Simulation summary

* atomic H adsorbed on diamond(111), with one H on each top C atom, at an adsorbate coverage of 1.14 per square nanometre: r²SCAN+rVV10 shortest non-bonded adsorbate H to surface H distance 1.51 Å
* Si(OEt)4 adsorbed on Si(111), with one CH3 on each top Si atom, not dissociated, surface concentration 0.87E14 cm-2: r²SCAN+rVV10 shortest non-bonded adsorbate H to surface H distance 2.34 Å
* Si<sub>2</sub>H<sub>6</sub> adsorbed on the amorphous Al<sub>2</sub>O<sub>3</sub> surface carrying 7.2 OH per square nanometre, not dissociated, surface concentration 0.90E14 cm-2: r²SCAN+rVV10 (remark: one small patch, and a learned potential made the glass; the surface is metastable, as it has a lower form) shortest non-bonded adsorbate H to surface H distance 1.85 Å, largest Δd(Si-H) on adsorption 0.012 Å, largest Δr(Si–Si) upon adsorption -0.004 Å
* MgCp2 adsorbed on θ-TaN(0001), with a full layer of NH in the places of the next N, coverage 1.12 per nm², intact: r²SCAN+rVV10 (remark: an idealized termination) shortest non-bonded adsorbate H to surface H distance 2.06 Å
* Ru(EtCp)2 adsorbed on amorphous Si3N4 with 4.3 NH2 and 4.3 NH per nm², not dissociated, surface concentration 0.86E14 cm-2: r²SCAN+rVV10 (remark: one small patch, and a learned potential made the glass; the surface is metastable, as it has a lower form) shortest non-bonded adsorbate H to surface H distance 2.03 Å, largest Δd(Ru-C) on adsorption 0.020 Å
* HNEt2 adsorbed on TiN(111), with a full layer of NH in the places of the next N, coverage 1.08 per nm², intact: r²SCAN+rVV10 (remark: an idealized termination) shortest non-bonded adsorbate H to surface H distance 2.03 Å
* HexSH adsorbed on amorphous SiO2 with 4.1 Si-CH3 per nm², coverage 0.69 per nm², intact: r²SCAN+rVV10 (remark: one small patch, and a learned potential made the glass) shortest non-bonded adsorbate H to surface H distance 2.09 Å
* SiH<sub>3</sub>(NiPr<sub>2</sub>) adsorption on AlN(0001) covered by NH<sub>2</sub> on 0.75 and NH<sub>3</sub> on 0.25 of the top Al atoms, not dissociated, surface concentration 1.00E14 cm-2: r²SCAN+rVV10 (remark: the slab has an unscreened polarization field) shortest non-bonded adsorbate H to surface H distance 2.25 Å